First-principles data

LiScS2 (R-3m) was studied in GGA-PBEsol (remark: doubtful: it includes the strain energy of another functional's geometry), where its E$_{f}$ equals -1.82 eV per atom.
cristobalite-type BPO$_{4}$ (I$\bar{4}$) was studied in DFT-LDA, where its E$_{f}$ equals -2.57 eV per atom.
Within r²SCAN, Si$_{6}$SnC$_{5}$ (P31m) is found to have an E$_{f}$ of 0.29 eV per atom.
Within PET-OMAD-S+D3(BJ) (machine-learned potential), a 2D slab of Bi2SSeTe (R3m) (thickness 1 layer) is found to have an E$_{f}$ of -0.21 eV per atom.
Within GGA-PBE, HfRb$_{2}$I$_{3}$Cl$_{3}$ (Fmm2) is found to have an E$_{f}$ of -1.67 eV per atom.
Ge4Si3C (Cm) was studied in DFT-LDA (remark: doubtful: it includes the strain energy of another functional's geometry), where its E$_{f}$ equals 0.29 eV per atom.
Within PBE+D3(BJ), ReMo$_{3}$S$_{8}$ (Pmm2) is found to have an E$_{f}$ of -0.87 eV per atom.
Within GGA-PBEsol, La$_{2}$SrS$_{2}$Se$_{2}$ (Cc) is found to have an E$_{f}$ of -2.15 eV per atom.
Within GGA-PBE, Zr4Ni3PdSn4 (P-43m) is found to have an E$_{f}$ of -0.71 eV per atom.
NbRh (P4/mmm) was studied in optB88-vdW (remark: doubtful: it includes the strain energy of another functional's geometry), where its E$_{f}$ equals -0.38 eV per atom.
Within GGA-PBEsol, Pb$_{2}$GeSiO$_{8}$ (I$\bar{4}$) is found to have an E$_{f}$ of -1.54 eV per atom.
InAl$_{3}$N$_{4}$ (P3m1) was studied in RPBE (remark: doubtful: it includes the strain energy of another functional's geometry), where its E$_{f}$ equals -0.80 eV per atom.
Within rev-vdW-DF2, H4SnN2F2 (C2/m) is found to have an E$_{f}$ of -1.03 eV per atom.
Zn$_{2}$Mg$_{3}$O$_{5}$ (R$\bar{3}$m) was studied in PBE+D3(BJ) (remark: doubtful: it includes the strain energy of another functional's geometry), where its E$_{f}$ equals -2.26 eV per atom.
Pt$_{5}$Ni$_{7}$Fe$_{2}$Mn$_{2}$ (I$\bar{4}$2m) was studied in GGA-PBE, where its E$_{f}$ equals -0.22 eV per atom.
GaIn$_{2}$Sb$_{3}$ (Cc) was studied in WC (remark: doubtful: it includes the strain energy of another functional's geometry), where its E$_{f}$ equals -0.07 eV per atom.
Within GGA-PBEsol, Al$_{5}$GaSb$_{3}$As$_{3}$ (Pm) is found to have an E$_{f}$ of -0.23 eV per atom.
Within GGA-PBEsol, NbTaC$_{2}$ (P4/mmm) is found to have an E$_{f}$ of -0.67 eV per atom.
CrMo3C2N2 (P-6m2) was studied in SevenNet-l3i5 (machine-learned potential), where its E$_{f}$ equals -0.22 eV per atom.
Within GGA-PBEsol, NiCoSi$_{2}$ (Pmc2$_{1}$) is found to have an E$_{f}$ of -0.63 eV per atom.
μ-Fe$_{7}$Ta$_{6}$ was studied in GGA-PBEsol, where its E$_{f}$ equals -0.25 eV per atom.
Within SevenNet-0 (machine-learned potential), MoZr$_{2}$HfB$_{8}$ (Pmmm) is found to have an E$_{f}$ of -0.85 eV per atom.
InSc$_{2}$N$_{3}$ (I4/mmm) was studied in GGA-PBEsol (remark: doubtful: it includes the strain energy of another functional's geometry), where its E$_{f}$ equals -1.30 eV per atom.
Within GGA-PBEsol, In$_{4}$Te$_{5}$S (Cm) is found to have an E$_{f}$ of -0.29 eV per atom.